Calculated properties

potassium scandium selenide (KScSe2) (R-3m)
functional: r2SCAN+rVV10
density: 3.91 g/cm³
energy above competing phases: -141 meV/atom
cohesive energy: 4.53 eV/atom

yttrium aluminum nitride (Y6Al2N) (Fm-3m)
functional: r2SCAN+rVV10
density: 4.56 g/cm³
energy above competing phases: 75 meV/atom
cohesive energy: 4.91 eV/atom
states at Fermi level: 0.82 per eV per atom

iridium silicide (Ir3Si2) (Pnma)
functional: r²SCAN
density: 14.28 g/cm³
energy above competing phases: 273 meV/atom
states at Fermi level: 0.50 per eV per atom
expt.: Ir3Si2 (hexagonal, P63/mmc): density = 15.22 g/cm³

ordered Cu2Mg0.0625Cd0.9375O4 (I-4)
functional: r2SCAN+U
density: 6.67 g/cm³
energy above competing phases: 6 meV/atom

chalcopyrite CuInS2 (I-42d)
functional: r²SCAN
density: 4.75 g/cm³
energy above competing phases: -42 meV/atom
cohesive energy: 3.69 eV/atom
expt.: density = 4.75 g/cm³ (chalcopyrite)

Gd3InO6 (R-3)
functional: r²SCAN
density: 7.53 g/cm³
energy above competing phases: 8 meV/atom
cohesive energy: 6.39 eV/atom

Ti-Co-Ga compound TiCoGa5 (P4/mmm)
functional: r2SCAN+rVV10
density: 7.32 g/cm³
energy above competing phases: -6 meV/atom
cohesive energy: 3.92 eV/atom
states at Fermi level: 0.35 per eV per atom

HN8Zr8 (F-43m), spin-paired calculation
functional: r²SCAN
density: 7.15 g/cm³
cohesive energy: 6.80 eV/atom
states at Fermi level: 0.339 per eV per atom

Sr-Bi compound Sr3Bi5 (Fdd2)
functional: r²SCAN
density: 7.48 g/cm³
energy above competing phases: 37 meV/atom
cohesive energy: 2.85 eV/atom
states at Fermi level: 0.48 per eV per atom

Pb2TmSbO6 (C2/c)
functional: r2SCANh
density: 9.48 g/cm³
energy above competing phases: 22 meV/atom

NdScSi (I4/mmm)
functional: PBEsol
density: 5.12 g/cm³
states at Fermi level: 1.18 per eV per atom

Ga2O9Si3 (P63/mcm)
functional: r²SCAN
density: 3.97 g/cm³
energy above competing phases: 270 meV/atom
cohesive energy: 5.65 eV/atom

manganese nickel phosphide (MnNiP) (P-62m)
functional: r2SCAN+rVV10
density: 6.86 g/cm³
energy above competing phases: -62 meV/atom
cohesive energy: 4.62 eV/atom
states at Fermi level: 0.26 per eV per atom

tungsten germanide (WGe2) (I4/mmm)
functional: r²SCAN
density: 12.10 g/cm³
energy above competing phases: 129 meV/atom
cohesive energy: 5.11 eV/atom
states at Fermi level: 0.20 per eV per atom
expt.: density = 12.1 g/cm³ (MoSi2 type, X-ray density, Ge-rich limit of homogeneity range, X-ray powder diffraction)

GeSb4Se4 (P-3m1)
functional: r2SCAN+D4
density: 5.87 g/cm³
energy above competing phases: 39 meV/atom
states at Fermi level: 0.01 per eV per atom

RbZn4P3 (P4/mmm)
functional: r²SCAN
density: 4.43 g/cm³
energy above competing phases: -19 meV/atom
cohesive energy: 2.50 eV/atom

vanadium phosphide (VP4) (C2/c)
functional: r²SCAN
density: 3.50 g/cm³
cohesive energy: 4.09 eV/atom

Zr-Nb-Ni compound ZrNbNi6 (P-6m2)
functional: PBEsol
density: 9.10 g/cm³
energy above competing phases: 12 meV/atom
states at Fermi level: 0.61 per eV per atom

CrSi2-type HfSn2
functional: r²SCAN
density: 10.35 g/cm³
energy above competing phases: -2 meV/atom
cohesive energy: 4.56 eV/atom
states at Fermi level: 0.38 per eV per atom

lanthanum niobium oxide (LaNb4O6) (P4/mmm)
functional: r²SCAN
density: 7.20 g/cm³
energy above competing phases: 81 meV/atom
cohesive energy: 6.89 eV/atom
states at Fermi level: 0.38 per eV per atom

Li-Rh-Al compound LiRhAl2 (Fm-3m)
functional: r2SCAN+rVV10
density: 5.08 g/cm³
energy above competing phases: -26 meV/atom
cohesive energy: 4.46 eV/atom
states at Fermi level: 0.35 per eV per atom

wurtzite-stannite Cu2MgSe4Si
functional: r²SCAN
density: 4.68 g/cm³
energy above competing phases: 14 meV/atom
cohesive energy: 3.68 eV/atom
expt.: density = 4.676 g/cm³ (orthorhombic, single crystal, calculated from X-ray cell)

Ga2AsS (P4/mmm)
functional: r²SCAN
density: 5.63 g/cm³
energy above competing phases: 310 meV/atom
cohesive energy: 3.18 eV/atom
states at Fermi level: 0.22 per eV per atom

magnesium palladium hydride (Mg2Pd10H) (Cmm2)
functional: r²SCAN
density: 8.75 g/cm³
energy above competing phases: 226 meV/atom
cohesive energy: 3.71 eV/atom
states at Fermi level: 0.87 per eV per atom

F48P16PbPd3 (I-4m2)
functional: r2SCAN+rVV10
density: 2.64 g/cm³
energy above competing phases: 103 meV/atom
cohesive energy: 4.08 eV/atom

calcium nickel platinum fluoride (Ca8NiPt7F48) (R-3)
functional: r²SCAN
density: 4.80 g/cm³
energy above competing phases: 1 meV/atom
cohesive energy: 4.21 eV/atom

In4SbTe3 (I4/mmm)
functional: r2SCAN+rVV10
density: 6.89 g/cm³
energy above competing phases: 42 meV/atom
cohesive energy: 2.95 eV/atom
states at Fermi level: 0.33 per eV per atom

potassium lead phosphide (KPbP) (P63mc)
functional: r2SCAN+rVV10
density: 5.01 g/cm³
energy above competing phases: 6 meV/atom
cohesive energy: 2.92 eV/atom

silver magnesium manganese oxide (Ag2MgMnO4) (P2/m)
functional: r2SCAN+U
density: 6.29 g/cm³
energy above competing phases: -46 meV/atom

cubic pyrochlore Ge2O7Y2
functional: r²SCAN
density: 5.90 g/cm³
energy above competing phases: -54 meV/atom
cohesive energy: 6.09 eV/atom

Ta-Ga compound TaGa (Cmcm)
functional: r²SCAN
density: 12.87 g/cm³
energy above competing phases: 52 meV/atom
cohesive energy: 5.67 eV/atom
states at Fermi level: 0.21 per eV per atom

Ti-Bi compound Ti3Bi (Cmcm)
functional: PBEsol
density: 8.12 g/cm³
energy above competing phases: 28 meV/atom
states at Fermi level: 1.21 per eV per atom